Computed values

LDA run on Sc3GaO [P63/mmc], In substituting for Ga, 1 in 6 (remark: doubtful: it includes the strain energy of another functional's geometry) finished: energy of substitution = 0.12 eV